Compound  Symmetry  Functional  Result
rhombohedral Al7As3P4  R3m, no. 160  MGGAC  calculated minimum vertical band gap 2.991 eV
AgCu2Al3  P-3m1  MACE-MPA-0 (machine-learned potential)  second-order elastic constant C11 112.2 GPa; second-order elastic constant C12 96.69 GPa; second-order elastic constant C13 67.34 GPa; second-order elastic constant C33 123.3 GPa; second-order elastic constant C44 -9.29 GPa
orthorhombic NiPtCoMn  Pmmm, no. 47  PBEsol  lattice parameter a 3.597 angstrom; unit cell dimension b 3.615 angstrom; length of lattice vector c 3.667 angstrom; theoretical density 12.80 g/cc; mean NN distance 2.550 angstrom
Ta3CuAu2Zn6  Cmmm  r²SCAN  lattice parameter a 4.009 angstrom; unit cell dimension b 12.04 angstrom; length of lattice vector c 7.563 angstrom; theoretical density 12.67 g/cc; mean NN distance 2.695 angstrom